- Cu2Ni4Sr3P6 [Immm]: r²SCAN bulk modulus B_0 85 GPa